Calculated properties

GFN1-xTB (tight binding) run on GeSi2N4 (Pm) finished: hole eff. mass (directional harmonic avg.) = 1.958 m₀
r²SCAN run on WMo3S3Te5 (Pm) finished: hole eff. mass (directional harmonic avg.) = 1.844 m₀
DFT-LDA run on O4TaY (Cmmm) finished: hole eff. mass (directional harmonic avg.) = 2.282 m₀
GGA-PBE run on Se (P3121) finished: hole eff. mass (directional harmonic avg.) = 0.231 m₀ [expt.: hole mass = 1.4 m_e (trigonal, density-of-states)]
GGA-PBEsol run on Hf2MgO5 (Cmcm), under 2.5 GPa (remark: doubtful) finished: hole eff. mass (directional harmonic avg.) = 0.999 m₀
r²SCAN run on Sn3SiO8 (C2), on the lattice of SiGe3O8 finished: hole eff. mass (directional harmonic avg.) = 2.748 m₀
GGA-PBE run on CuAu-ordered AlGaN2 (P-4m2) finished: hole eff. mass (directional harmonic avg.) = 0.500 m₀
PBE+D3(BJ) run on ordered In0.25Ga0.75S (P3m1), with the lattice vectors of InGa3Se4 finished: hole eff. mass (directional harmonic avg.) = 0.572 m₀
GGA-PBEsol run on stishovite (O2Si) (P42/mnm) finished: hole eff. mass (directional harmonic avg.) = 1.216 m₀
r2SCAN+D3(BJ) run on B3GaN3P (P3m1) finished: hole eff. mass (directional harmonic avg.) = 0.556 m₀
GGA-PBE run on Al4P3As (P-4m2), +2.25% biaxial strain in the (001) plane, other dimensions held finished: hole eff. mass (directional harmonic avg.) = 0.331 m₀, strain energy = 11.39 meV atom⁻¹, mean in-plane stress σ∥ (positive = tensile) = 3.661 GPa
GGA-PBE run on ordered Ge0.5Si0.5O2 (C2), ε_[100] = +1.2%, uniaxial (remark: doubtful) finished: hole eff. mass (directional harmonic avg.) = 2.529 m₀
rSCAN run on Br2ClTl3 (P-6m2), (0001) biaxial strain, ε∥ = +2.4%, ε⊥ = 0 finished: hole eff. mass (directional harmonic avg.) = 0.483 m₀
GGA-PBEsol run on Cd5HgS3Se3 (Cm) finished: hole eff. mass (directional harmonic avg.) = 0.159 m₀
r²SCAN run on GeSO3 (P21/m) finished: hole eff. mass (directional harmonic avg.) = 1.541 m₀
GGA-PBE run on F12GaRb4V (P-3m1), ε_[0001] = -1.5%, uniaxial (remark: doubtful) finished: hole eff. mass (directional harmonic avg.) = 6.521 m₀
PBE+D3(BJ) run on Ge2N4Si (Cc), (001) in-plane biaxial strain of -0.5% (remark: doubtful) finished: hole eff. mass (directional harmonic avg.) = 1.422 m₀
GGA-PBE run on Al2Te3 (R3), [1-100], [0001] shear strain component = +4.5% (remark: doubtful) finished: hole eff. mass (directional harmonic avg.) = 0.484 m₀
DFT-LDA run on Pb2HfTiO6 (Fm-3m), +2% biaxial strain in the (001) plane, other dimensions held finished: hole eff. mass (directional harmonic avg.) = 0.425 m₀, strain energy = 13.30 meV atom⁻¹, mean in-plane stress σ∥ (positive = tensile) = 8.468 GPa
r2SCAN+rVV10 run on HLaS (P4/nmm) finished: hole eff. mass (directional harmonic avg.) = 0.504 m₀, G_VRH = 44.32 GPa, Hill-averaged Young's modulus = 113.2 GPa, elastic constant C11 = 158.8 GPa, elastic constant C12 = 68.05 GPa
r²SCAN run on MnTiO3 (R3c), -1.5% biaxial strain in the (0001) plane (remark: doubtful) finished: hole eff. mass (directional harmonic avg.) = 4.421 m₀
GGA-PBE run on BaHf2O6Pb (Pmm2) (remark: doubtful) finished: hole eff. mass (directional harmonic avg.) = 1.492 m₀
GGA-PBE run on Br3Cu2Tl (Cmcm) finished: hole eff. mass (directional harmonic avg.) = 1.147 m₀
GGA-PBE run on rutile-type F2Mg finished: hole eff. mass (directional harmonic avg.) = 3.073 m₀
r²SCAN run on ordered Cd0.2Mg0.8O (I-4m2) (remark: doubtful) finished: hole eff. mass (directional harmonic avg.) = 1.639 m₀
GGA-PBEsol run on sinoite (N2OSi2) finished: hole eff. mass (directional harmonic avg.) = 2.258 m₀
optB88-vdW run on Nb2O5 (P21/m), ε_[100] = +1.2%, uniaxial finished: hole eff. mass (directional harmonic avg.) = 2.833 m₀
GGA-PBE run on ordered Sn0.5Si0.5O2 (P63mc) (remark: doubtful) finished: hole eff. mass (directional harmonic avg.) = 2.775 m₀
GGA-PBE run on As3O14PSi2 (P1), (001) in-plane biaxial strain of +2% finished: hole eff. mass (directional harmonic avg.) = 2.353 m₀
r²SCAN run on BLiS4Si (I-4) finished: hole eff. mass (directional harmonic avg.) = 0.609 m₀
rSCAN run on LaLuO3 (P3m1), with the lattice vectors of LaScO3 (remark: doubtful) finished: hole eff. mass (directional harmonic avg.) = 1.143 m₀
r²SCAN run on O5TaV (Pm), under 20 GPa finished: hole eff. mass (directional harmonic avg.) = 1.783 m₀